At the PET-OMAD-S (machine-learned potential) level, NaCu2VSe4 in P-42m shows a lowest optical phonon at the zone centre (negative if imaginary) of 56.43 cm⁻¹.